First-principles data

Within PET-OMat-S (machine-learned potential), In4AlP5 (#160) ((0001) plane strained biaxially by -1%) is found to have a ΔE vs. the undeformed cell of 2.139 meV per atom and an average in-plane stress (tensile positive) of -1.394 GPa.
Within MACE-MPA-0 (machine-learned potential), Ti3MoAl8 (#44) ((001) plane strained biaxially by +3%) is found to have a ΔE vs. the undeformed cell of 14.67 meV per atom and an average in-plane stress (tensile positive) of 4.557 GPa.
Within PET-OMat-S (machine-learned potential), zincblende ZnSe (#216) ((001) plane strained biaxially by +1%) is found to have a ΔE vs. the undeformed cell of 1.067 meV per atom and an average in-plane stress (tensile positive) of 0.720 GPa.
Within PET-OMat-S (machine-learned potential), PdNi3Si4 (#6) ((001) plane strained biaxially by +3%) is found to have a ΔE vs. the undeformed cell of 14.63 meV per atom and an average in-plane stress (tensile positive) of 5.797 GPa.
Within CHGNet 0.3.0 (machine-learned potential), a 2D slab of In2SeS (-1.5% in-plane biaxial strain) is found to have a ΔE vs. the undeformed cell of 1.552 meV per atom and an average in-plane stress (tensile positive) of -0.464 N/m.
Within GGA-PBEsol, Al4PAs3 (Amm2) (+1.5% biaxial strain in the (001) plane) is found to have a ΔE vs. the undeformed cell of 3.370 meV per atom and an average in-plane stress (tensile positive) of 1.604 GPa.
Within AM05, vacancy-ordered double perovskite Cs2SnCl6 (#225) ((001) plane strained biaxially by +0.75%) is found to have a ΔE vs. the undeformed cell of 0.062 meV per atom and an average in-plane stress (tensile positive) of 0.087 GPa.
Within GGA-PBEsol, a 2D slab of InGaS2 (-1.5% in-plane biaxial strain) is found to have a ΔE vs. the undeformed cell of 4.395 meV per atom and an average in-plane stress (tensile positive) of -1.432 N/m.
Within MACE-MPA-0 (machine-learned potential), hcp Cu (biaxially strained by +3% in the (11-20) plane, cell otherwise fixed) is found to have a ΔE vs. the undeformed cell of 18.15 meV per atom and an average in-plane stress (tensile positive) of 7.476 GPa.
Lu4Ti3O12 (R-3) (-2% biaxial strain in the (0001) plane) was studied in GGA-PBEsol, where its ΔE vs. the undeformed cell equals 11.77 meV per atom and its average in-plane stress (tensile positive) equals -8.360 GPa.
As2S3 (#2) (ε_[100] = -0.75%, uniaxial) was studied in MACE-MPA-0+D3(BJ) (machine-learned potential) (remark: doubtful: a label or description may not fit the structure that was computed), where its ΔE vs. the undeformed cell equals 0.116 meV per atom and its uniaxial stress σ (positive in tension) equals -0.244 GPa.
KNaF2 (#166) (under +6.75% shear between [11-20] and [0001]) was studied in vdW-DF-cx, where its ΔE vs. the undeformed cell equals 6.247 meV per atom and its tangential stress equals 1.860 GPa.